DFT results

DD-r2SCANH with spin-orbit coupling gives InSi2P (P21, No. 4) an excess of the least direct gap over the band gap by DD-r2SCANH of 0.12 eV.
DD-r2SCANH with spin-orbit coupling gives CuBe2AlS4 (I-4) an excess of the least direct gap over the band gap by DD-r2SCANH of 0.00 eV.
DD-r2SCANH with spin-orbit coupling predicts that high-temperature barium metasilicate has an excess of the least direct gap over the band gap by DD-r2SCANH of 0.13 eV.
DD-r2SCANH with spin-orbit coupling predicts that SnRaF6 (R-3, No. 148) has an excess of the least direct gap over the band gap by DD-r2SCANH of 0.03 eV.
DD-r2SCANH predicts that Sc3O4F (Cmcm, No. 63) has an excess of the least direct gap over the band gap by DD-r2SCANH of 0.00 eV.
DD-r2SCANH with spin-orbit coupling predicts that Zn3CdTe4 (I-42m, No. 121) has an excess of the least direct gap over the band gap by DD-r2SCANH of 0.00 eV.
DD-r2SCANH with spin-orbit coupling gives SnHgF6 (P-1, No. 2) an excess of the least direct gap over the band gap by DD-r2SCANH of 0.18 eV.
DD-r2SCANH with spin-orbit coupling predicts that GeSi4Se6 (F-43m, No. 216) has an excess of the least direct gap over the band gap by DD-r2SCANH of 0.00 eV.
DD-r2SCANH with spin-orbit coupling predicts that AlCuSi2As4 (I-42m, No. 121) has an excess of the least direct gap over the band gap by DD-r2SCANH of 0.21 eV.
DD-r2SCANH with spin-orbit coupling predicts that InSb2P3S12 (I-4) has an excess of the least direct gap over the band gap by DD-r2SCANH of 0.12 eV.
DD-r2SCANH with spin-orbit coupling predicts that pyrite-type MgSe2 has an excess of the least direct gap over the band gap by DD-r2SCANH of 0.13 eV.
DD-r2SCANH with spin-orbit coupling predicts that In4MgP4Te (Imm2, No. 44) has an excess of the least direct gap over the band gap by DD-r2SCANH of 0.00 eV.
DD-r2SCANH with spin-orbit coupling gives ZnSnF6 (zinc hexafluorostannate) (R-3, No. 148) an excess of the least direct gap over the band gap by DD-r2SCANH of 0.00 eV.
DD-r2SCANH with spin-orbit coupling predicts that MgZn2O3 (Immm) has an excess of the least direct gap over the band gap by DD-r2SCANH of 0.76 eV.
DD-r2SCANH with spin-orbit coupling predicts that SnIn2ZnP4 (I-42m, No. 121) has an excess of the least direct gap over the band gap by DD-r2SCANH of 0.00 eV.
DD-r2SCANH with spin-orbit coupling gives ZnPbRb2S4 (I-42m, No. 121) an excess of the least direct gap over the band gap by DD-r2SCANH of 0.06 eV.
DD-r2SCANH with spin-orbit coupling predicts that weissbergite (thallium antimony sulfide) (P-1, No. 2) has an excess of the least direct gap over the band gap by DD-r2SCANH of 0.01 eV.
DD-r2SCANH with spin-orbit coupling predicts that GeS2 (germanium(IV) sulfide) (Cmc21, No. 36) has an excess of the least direct gap over the band gap by DD-r2SCANH of 0.05 eV.
DD-r2SCANH with spin-orbit coupling predicts that Zn2SiSe4 (I-4) has an excess of the least direct gap over the band gap by DD-r2SCANH of 0.00 eV.
DD-r2SCANH with spin-orbit coupling predicts that ZnGeTeO6 (P312) has an excess of the least direct gap over the band gap by DD-r2SCANH of 0.07 eV.
DD-r2SCANH gives BP (P63mc) an excess of the least direct gap over the band gap by DD-r2SCANH of 1.84 eV.
DD-r2SCANH with spin-orbit coupling predicts that Zn(OH)2·H2O (Cc) has an excess of the least direct gap over the band gap by DD-r2SCANH of 0.00 eV.
DD-r2SCANH with spin-orbit coupling predicts that WZ aluminum arsenide has an excess of the least direct gap over the band gap by DD-r2SCANH of 0.21 eV.
DD-r2SCANH predicts that c-boron nitride has an excess of the least direct gap over the band gap by DD-r2SCANH of 4.90 eV.
DD-r2SCANH with spin-orbit coupling gives AuKH3 (P4/mbm, No. 127) an excess of the least direct gap over the band gap by DD-r2SCANH of 0.04 eV.
DD-r2SCANH with spin-orbit coupling predicts that SnBrF (P212121, No. 19) has an excess of the least direct gap over the band gap by DD-r2SCANH of 0.06 eV.
DD-r2SCANH with spin-orbit coupling predicts that Be2GeSiN4 (I-42m, No. 121) has an excess of the least direct gap over the band gap by DD-r2SCANH of 0.00 eV.
DD-r2SCANH with spin-orbit coupling predicts that Mo2V2LiNaO12 (P-1, No. 2) has an excess of the least direct gap over the band gap by DD-r2SCANH of 0.00 eV.
DD-r2SCANH with spin-orbit coupling gives SnP2S6 (R3, No. 146) an excess of the least direct gap over the band gap by DD-r2SCANH of 0.19 eV.
DD-r2SCANH with spin-orbit coupling predicts that ZrFeTe (F-43m, No. 216) has an excess of the least direct gap over the band gap by DD-r2SCANH of 0.62 eV.
DD-r2SCANH with spin-orbit coupling predicts that WMgYLiN4 (I-4, No. 82) has an excess of the least direct gap over the band gap by DD-r2SCANH of 0.05 eV.
DD-r2SCANH with spin-orbit coupling predicts that rhombohedral LaAlO3 (R-3c) has an excess of the least direct gap over the band gap by DD-r2SCANH of 0.02 eV.